Relaxed structures from a DFT study of CCH2CH2C adsorbed on Ir(111) precovered with 3.9 N per nm²

They can include metastable forms and reference structures, such as a clean host or a free molecule. Learned potentials proposed many of the starting structures, and made any amorphous part.

A slab (C4H4Ir96N4), relaxed in rev-vdW-DF2 with the first 64 atoms held:
108
Lattice="10.9144 0 0 -5.4572 9.4522 0 0 0 27.5" pbc="T T F"
Ir 1.364 0.788 6
Ir 4.093 0.788 6
Ir 6.822 0.788 6
Ir 9.55 0.788 6
Ir 0 3.151 6
Ir 2.729 3.151 6
Ir 5.457 3.151 6
Ir 8.186 3.151 6
Ir -1.364 5.514 6
Ir 1.364 5.514 6
Ir 4.093 5.514 6
Ir 6.822 5.514 6
Ir -2.729 7.877 6
Ir 0 7.877 6
Ir 2.729 7.877 6
Ir 5.457 7.877 6
Ir 0 0 8.228
Ir 2.729 0 8.228
Ir 5.457 0 8.228
Ir 8.186 0 8.228
Ir -1.364 2.363 8.228
Ir 1.364 2.363 8.228
Ir 4.093 2.363 8.228
Ir 6.822 2.363 8.228
Ir -2.729 4.726 8.228
Ir 0 4.726 8.228
Ir 2.729 4.726 8.228
Ir 5.457 4.726 8.228
Ir -4.093 7.089 8.228
Ir -1.364 7.089 8.228
Ir 1.364 7.089 8.228
Ir 4.093 7.089 8.228
Ir 0 1.575 10.456
Ir 2.729 1.575 10.456
Ir 5.457 1.575 10.456
Ir 8.186 1.575 10.456
Ir -1.364 3.938 10.456
Ir 1.364 3.938 10.456
Ir 4.093 3.938 10.456
Ir 6.822 3.938 10.456
Ir -2.729 6.301 10.456
Ir 0 6.301 10.456
Ir 2.729 6.301 10.456
Ir 5.457 6.301 10.456
Ir -4.093 8.665 10.456
Ir -1.364 8.665 10.456
Ir 1.364 8.665 10.456
Ir 4.093 8.665 10.456
Ir 1.364 0.788 12.684
Ir 4.093 0.788 12.684
Ir 6.822 0.788 12.684
Ir 9.55 0.788 12.684
Ir 0 3.151 12.684
Ir 2.729 3.151 12.684
Ir 5.457 3.151 12.684
Ir 8.186 3.151 12.684
Ir -1.364 5.514 12.684
Ir 1.364 5.514 12.684
Ir 4.093 5.514 12.684
Ir 6.822 5.514 12.684
Ir -2.729 7.877 12.684
Ir 0 7.877 12.684
Ir 2.729 7.877 12.684
Ir 5.457 7.877 12.684
Ir 5.464 0.001 14.845
Ir 2.738 0.002 14.92
Ir 8.184 0.001 14.915
Ir 4.098 2.346 14.922
Ir -1.354 2.365 14.917
Ir 1.362 2.351 14.866
Ir 6.825 2.355 14.861
Ir -0.004 4.726 14.852
Ir 2.749 4.73 14.887
Ir 5.463 4.732 14.933
Ir 8.182 4.73 14.892
Ir -4.09 7.089 14.855
Ir -1.354 7.087 14.922
Ir 1.363 7.08 14.922
Ir 4.097 7.093 14.859
Ir 5.468 9.43 14.901
Ir -1.36 3.945 17.142
Ir 1.412 3.942 17.128
Ir 4.099 3.925 17.059
Ir 6.852 3.944 17.136
Ir -2.693 6.281 17.146
Ir 2.719 6.289 17.145
Ir -1.362 8.645 17.147
Ir 1.362 8.625 17.142
Ir -0.016 1.524 17.159
Ir 2.702 1.582 17.206
Ir 8.261 1.571 17.179
Ir 0.011 6.249 17.211
Ir 5.463 6.247 17.244
Ir -4.052 8.678 17.152
Ir 4.07 8.715 17.162
Ir 5.414 1.599 17.265
N 6.925 2.4 18.318
N -3.995 7.134 18.315
N 4.007 7.148 18.315
N 0.012 9.345 18.325
C 1.3 2.385 18.441
C 0.022 4.627 18.44
C 1.043 2.817 19.86
C 0.22 4.163 19.86
H 0.514 2.028 20.42
H 2.012 2.985 20.358
H -0.754 4.035 20.36
H 0.779 4.935 20.414

A slab (C4H4Ir96N4), relaxed in rev-vdW-DF2 with the first 64 atoms held:
108
Lattice="10.9144 0 0 -5.4572 9.4522 0 0 0 27.5" pbc="T T F"
Ir 1.364 0.788 6
Ir 4.093 0.788 6
Ir 6.822 0.788 6
Ir 9.55 0.788 6
Ir 0 3.151 6
Ir 2.729 3.151 6
Ir 5.457 3.151 6
Ir 8.186 3.151 6
Ir -1.364 5.514 6
Ir 1.364 5.514 6
Ir 4.093 5.514 6
Ir 6.822 5.514 6
Ir -2.729 7.877 6
Ir 0 7.877 6
Ir 2.729 7.877 6
Ir 5.457 7.877 6
Ir 0 0 8.228
Ir 2.729 0 8.228
Ir 5.457 0 8.228
Ir 8.186 0 8.228
Ir -1.364 2.363 8.228
Ir 1.364 2.363 8.228
Ir 4.093 2.363 8.228
Ir 6.822 2.363 8.228
Ir -2.729 4.726 8.228
Ir 0 4.726 8.228
Ir 2.729 4.726 8.228
Ir 5.457 4.726 8.228
Ir -4.093 7.089 8.228
Ir -1.364 7.089 8.228
Ir 1.364 7.089 8.228
Ir 4.093 7.089 8.228
Ir 0 1.575 10.456
Ir 2.729 1.575 10.456
Ir 5.457 1.575 10.456
Ir 8.186 1.575 10.456
Ir -1.364 3.938 10.456
Ir 1.364 3.938 10.456
Ir 4.093 3.938 10.456
Ir 6.822 3.938 10.456
Ir -2.729 6.301 10.456
Ir 0 6.301 10.456
Ir 2.729 6.301 10.456
Ir 5.457 6.301 10.456
Ir -4.093 8.665 10.456
Ir -1.364 8.665 10.456
Ir 1.364 8.665 10.456
Ir 4.093 8.665 10.456
Ir 1.364 0.788 12.684
Ir 4.093 0.788 12.684
Ir 6.822 0.788 12.684
Ir 9.55 0.788 12.684
Ir 0 3.151 12.684
Ir 2.729 3.151 12.684
Ir 5.457 3.151 12.684
Ir 8.186 3.151 12.684
Ir -1.364 5.514 12.684
Ir 1.364 5.514 12.684
Ir 4.093 5.514 12.684
Ir 6.822 5.514 12.684
Ir -2.729 7.877 12.684
Ir 0 7.877 12.684
Ir 2.729 7.877 12.684
Ir 5.457 7.877 12.684
Ir 6.816 2.364 14.846
Ir -5.455 9.449 14.836
Ir 4.102 2.346 14.873
Ir 1.376 2.352 14.915
Ir 9.546 2.356 14.895
Ir -2.713 4.727 14.926
Ir 2.73 4.728 14.873
Ir 5.477 4.723 14.869
Ir 0.007 4.752 14.896
Ir -4.091 7.099 14.92
Ir -1.359 7.093 14.87
Ir 1.361 7.089 14.859
Ir 4.106 7.084 14.93
Ir -2.736 9.448 14.914
Ir 0.002 9.438 14.923
Ir 2.731 9.448 14.913
Ir 8.202 1.564 17.134
Ir -1.292 3.928 17.065
Ir 4.077 3.947 17.144
Ir -4.093 8.67 17.138
Ir 4.094 8.676 17.143
Ir 5.449 1.538 17.152
Ir -0.018 1.617 17.172
Ir 2.795 1.612 17.226
Ir 1.343 3.877 17.187
Ir 6.851 3.96 17.158
Ir 5.466 6.222 17.227
Ir -2.796 6.276 17.16
Ir 0.024 6.251 17.24
Ir 2.777 6.309 17.235
Ir -1.405 8.736 17.164
Ir 1.399 8.654 17.151
N -0.003 0.02 18.287
N 6.833 2.356 18.274
N -1.469 7.145 18.271
N 1.394 7.171 18.383
C 2.739 3.214 18.49
C 4.105 5.431 18.513
C 2.983 3.658 19.91
C 3.835 4.987 19.923
H 3.537 2.866 20.44
H 2.026 3.798 20.438
H 4.8 4.795 20.42
H 3.322 5.782 20.488

A slab (C4H4Ir96N4), relaxed in rev-vdW-DF2 with the first 64 atoms held:
108
Lattice="10.9144 0 0 -5.4572 9.4522 0 0 0 27.5" pbc="T T F"
Ir 1.364 0.788 6
Ir 4.093 0.788 6
Ir 6.822 0.788 6
Ir 9.55 0.788 6
Ir 0 3.151 6
Ir 2.729 3.151 6
Ir 5.457 3.151 6
Ir 8.186 3.151 6
Ir -1.364 5.514 6
Ir 1.364 5.514 6
Ir 4.093 5.514 6
Ir 6.822 5.514 6
Ir -2.729 7.877 6
Ir 0 7.877 6
Ir 2.729 7.877 6
Ir 5.457 7.877 6
Ir 0 0 8.228
Ir 2.729 0 8.228
Ir 5.457 0 8.228
Ir 8.186 0 8.228
Ir -1.364 2.363 8.228
Ir 1.364 2.363 8.228
Ir 4.093 2.363 8.228
Ir 6.822 2.363 8.228
Ir -2.729 4.726 8.228
Ir 0 4.726 8.228
Ir 2.729 4.726 8.228
Ir 5.457 4.726 8.228
Ir -4.093 7.089 8.228
Ir -1.364 7.089 8.228
Ir 1.364 7.089 8.228
Ir 4.093 7.089 8.228
Ir 0 1.575 10.456
Ir 2.729 1.575 10.456
Ir 5.457 1.575 10.456
Ir 8.186 1.575 10.456
Ir -1.364 3.938 10.456
Ir 1.364 3.938 10.456
Ir 4.093 3.938 10.456
Ir 6.822 3.938 10.456
Ir -2.729 6.301 10.456
Ir 0 6.301 10.456
Ir 2.729 6.301 10.456
Ir 5.457 6.301 10.456
Ir -4.093 8.665 10.456
Ir -1.364 8.665 10.456
Ir 1.364 8.665 10.456
Ir 4.093 8.665 10.456
Ir 1.364 0.788 12.684
Ir 4.093 0.788 12.684
Ir 6.822 0.788 12.684
Ir 9.55 0.788 12.684
Ir 0 3.151 12.684
Ir 2.729 3.151 12.684
Ir 5.457 3.151 12.684
Ir 8.186 3.151 12.684
Ir -1.364 5.514 12.684
Ir 1.364 5.514 12.684
Ir 4.093 5.514 12.684
Ir 6.822 5.514 12.684
Ir -2.729 7.877 12.684
Ir 0 7.877 12.684
Ir 2.729 7.877 12.684
Ir 5.457 7.877 12.684
Ir 4.094 2.337 14.88
Ir -1.361 2.368 14.905
Ir 1.368 2.353 14.897
Ir 6.824 2.362 14.905
Ir -2.726 4.732 14.857
Ir 0.001 4.74 14.891
Ir 2.729 4.725 14.886
Ir 5.478 4.737 14.877
Ir -1.359 7.092 14.925
Ir 1.358 7.086 14.856
Ir 4.097 7.089 14.916
Ir 6.817 7.086 14.922
Ir -5.452 9.447 14.852
Ir -0.005 9.442 14.863
Ir 2.72 9.43 14.922
Ir -2.73 9.451 14.913
Ir 8.188 1.563 17.049
Ir 5.486 1.619 17.148
Ir 6.818 3.898 17.146
Ir 0.031 6.268 17.143
Ir 4.097 8.671 17.142
Ir -0.011 1.606 17.169
Ir 2.741 1.628 17.208
Ir -1.294 3.922 17.157
Ir 1.347 3.881 17.175
Ir 4.114 3.925 17.158
Ir -2.724 6.35 17.151
Ir 2.764 6.305 17.229
Ir 5.421 6.257 17.209
Ir -4.055 8.64 17.167
Ir -1.428 8.674 17.163
Ir 1.407 8.675 17.25
N 0.003 0.008 18.288
N 5.355 0.068 18.305
N -2.712 4.722 18.253
N 1.298 7.011 18.382
C 2.733 3.21 18.484
C 4.1 5.436 18.508
C 2.979 3.654 19.903
C 3.817 4.996 19.918
H 3.547 2.868 20.428
H 2.023 3.783 20.436
H 4.777 4.819 20.431
H 3.285 5.788 20.469
